Computed values

[DFT (r2SCAN)] Ru2EuGe2 in Fddd: net magnetic moment μ = 1.38 μB/atom